Computed values

| formula | case | method | remark | core-level Ni 2p3/2 binding-energy shift (relative to the substrate's own line) [eV] |
|---|---|---|---|---|
| bare, unpassivated NiSi(010) (space group No. 62, Pnma setting, b shortest) | surface Ni atom (bonded to 4 Si, and to Cl of the adsorbate; 0.2 Å above the adsorbate-free surface's top heavy atom) beside intact adsorbed SnCl4, coverage 0.89 per nm² | PBEsol ΔSCF on r²SCAN+rVV10 geometries | its lab check passed, but had no case like this; the thin slab distorts; the surface is metastable, as it has a lower form; partly dissociated, with a bond stretched by over 18%; at best metastable, as a reacted form is lower | -0.78 |